Sr2AgSn6 intermetallic in Amm2, orthorhombic by DFT (r2SCAN) → volume 29.4 Å³/atom
Ca5Al5Sn intermetallic in P-6m2, hexagonal by DFT (r2SCAN) → reflectance (450 nm) 56 %, reflectance (550 nm) 59 %, reflectance (633 nm) 54 %, reflectance (650 nm) 54 %